{"compound": "non-crystalline GeSbPS (atomic ratio Ge:Sb:P:S = 22:36:11:31)", "method": "r²SCAN with HSE06's shift", "remark": "a learned potential made the glass; this method failed a lab check: Tauc gap, between like materials", "calculated band gap energy by the Tauc method [eV]": 0.709}
{"compound": "non-crystalline Si–Al–O (23 at.% Si, 12.4 at.% Al and 64.6 at.% O)", "method": "r²SCAN with HSE06's shift", "remark": "a learned potential made the glass", "calculated band gap energy by the Tauc method [eV]": 6.47, "n(633 nm)": 1.509}
{"compound": "non-crystalline Zr–La–O–N (35.2 at.% Zr, 3.9 at.% La, 30.5 at.% O and 30.5 at.% N)", "method": "r²SCAN with HSE06's shift", "remark": "a learned potential made the glass", "calculated band gap energy by the Tauc method [eV]": 2.98, "n(633 nm)": 2.588}
{"compound": "non-crystalline Si–Ca–B–Al–O (19.3 at.% Si, 8.3 at.% Ca, 5.3 at.% B, 4.9 at.% Al and 62.2 at.% O)", "method": "r²SCAN with HSE06's shift", "remark": "a learned potential made the glass", "calculated band gap energy by the Tauc method [eV]": 6.94, "n(633 nm)": 1.556}
{"compound": "non-crystalline Ta–Pb–Ti–O (17.2 at.% Ta, 12.1 at.% Pb, 5.2 at.% Ti and 65.5 at.% O)", "method": "r²SCAN with HSE06's shift", "remark": "a learned potential made the glass", "calculated band gap energy by the Tauc method [eV]": 4.04, "n(633 nm)": 2.208}
{"compound": "amorphous Ga50Si30W20 oxide", "method": "r²SCAN with HSE06's shift", "remark": "a learned potential made the glass", "calculated band gap energy by the Tauc method [eV]": 4.53, "n(633 nm)": 1.710}
{"compound": "amorphous Bi61Pb29Ti10 oxide", "method": "r²SCAN with HSE06's shift", "remark": "a learned potential made the glass", "calculated band gap energy by the Tauc method [eV]": 2.96, "n(633 nm)": 2.336}
{"compound": "amorphous Ge18Ga10Te57S15", "method": "r²SCAN with HSE06's shift", "remark": "a learned potential made the glass; this method failed a lab check: Tauc gap, between like materials", "calculated band gap energy by the Tauc method [eV]": 0.765}
{"compound": "non-crystalline SiTe (atomic ratio Si:Te = 33:67)", "method": "r²SCAN with HSE06's shift", "remark": "a learned potential made the glass; this method failed a lab check: Tauc gap, between like materials", "calculated band gap energy by the Tauc method [eV]": 1.30}
{"compound": "non-crystalline B24.4Y15.6O60", "method": "r²SCAN with HSE06's shift", "remark": "a learned potential made the glass", "calculated band gap energy by the Tauc method [eV]": 6.45, "n(633 nm)": 1.740}
{"compound": "non-crystalline Si–Ca–B–O–N (19.9 at.% Si, 11.6 at.% Ca, 8.4 at.% B, 52.3 at.% O and 7.8 at.% N)", "method": "r²SCAN with HSE06's shift", "remark": "a learned potential made the glass", "calculated band gap energy by the Tauc method [eV]": 5.77, "n(633 nm)": 1.636}
{"compound": "amorphous Si20P10Te50S20", "method": "r²SCAN with HSE06's shift", "remark": "a learned potential made the glass; this method failed a lab check: Tauc gap, between like materials", "calculated band gap energy by the Tauc method [eV]": 0.984}